First-principles data

wurtzite AlN, +4.5% equibiaxial strain in (0001); GW (G0W0 from PBE); computed minimum vertical band gap 4.806 eV [measured: unstrained AlN (wurtzite, P63mc): band gap = 6.0 eV (300 K)]
Sc2AlN3 [I4/mmm], uniaxially strained by +4.5% along [001]; DFT-PBEsol; shear modulus (VRH average) 155.2 GPa; Hill Young's modulus EH 365.6 GPa; c11 476.5 GPa; c12 73.75 GPa; c13 104.7 GPa
CsCl-type YZn, under uniaxial strain of +3% in the [001] direction, other dimensions fixed; DFT-r2SCAN (remark: without LO-TO splitting); top zone-centre optical mode 140 cm-1
InGaAlP3 [P3m1], +0.8% uniaxial strain along [0001]; DFT-PBEsol; direction-averaged hole mass mh (harmonic mean) 0.236 m₀; energy relative to the unstrained structure 0.566 meV atom⁻¹; σ_uniaxial (tensile > 0) 1.090 GPa
cubic CsCdBr3; DFT-PBEsol; shear modulus (VRH average) 13.45 GPa; Hill Young's modulus EH 35.03 GPa; c11 54.34 GPa; c12 17.20 GPa; c44 10.81 GPa [measured: CsCdBr3 (hexagonal, P63/mmc): shear modulus = 4.5 GPa (G44 = G55 component)]
ScInGaN3 [P3m1]; DFT (LDA); E_form -0.9 eV/atom
β-LuBO3; TPSS; computed band gap 5.2 eV
In2AlAs3 [Imm2]; DFT-PBEsol; volume 26 A^3/atom
rock-salt KBr [Fm-3m]; DFT-PBE; computed band gap 4.3 eV [measured: band gap = 7.4 eV]
rock-salt LaP, P = 2 GPa; PBE+rVV10L (remark: without LO-TO splitting); top zone-centre optical mode 170 cm-1
MoTiN2 [P-6m2], with the lattice vectors of HfTiN2; DFT-PBEsol; minimum optical phonon frequency ω_min at the Γ point (imaginary modes negative) 112.4 cm-1
TaNb2CN2 [P-6m2]; DFT-r2SCAN; volume 11 A^3/atom